DFT results

## triclinic AlBrI$_2$ in P-1
LDA results
formation energy: -1.2 eV/atom

## rhombohedral silver gold oxide (Ag$_3$AuO$_2$) in R-3m
LAK results
formation energy: -0.4 eV/atom

## orthorhombic Sc$_3$As$_2$S in Immm
MS0 results
formation energy: -1.7 eV/atom

## tetragonal W-Ni-In compound WNi$_6$In in P4/mmm
BEEF-vdW results
formation energy: -0.1 eV/atom

## monoclinic Pt$_3$TeS$_5$ in Cm
rVV10 results
formation energy: -0.4 eV/atom

## InAl3N3P in P3m1
r2SCAN results
formation energy: -0.8 eV/atom

## tetragonal Ta-Nb-W compound Ta$_4$Nb$_3$W in P4/mmm
r2SCAN results
formation energy: 0.0 eV/atom

## tetragonal Y-Hf-Ir-Al compound YHfIr$_2$Al in I-4m2
r2SCAN+rVV10 results
formation energy: -0.9 eV/atom